Formula  Theory  Remark  Result
trigonal platinum ditelluride (0001) covered by orthorhombic Pt₂Ge₃(100)  r²SCAN+rVV10  the work of separation and contact potential missed their lab checks  work of separation per unit area 1.00 J/m²; ΔΦ (Pt₂Ge₃ relative to PtTe₂) 0.14 eV
tetragonal manganese(II) fluoride (100) covered by rhombohedral iridium trifluoride (101̄1)  r²SCAN+rVV10  -  work of separation per unit area 0.41 J/m²